Calculated properties

Task: estimate the HSE06 hybrid DFT result for NbS (P6̄m2, hexagonal) ((101̄0) in-plane biaxial strain of +1%) (remark: without LO-TO splitting).
Answer: highest-frequency Γ mode without LO–TO splitting 371 1/cm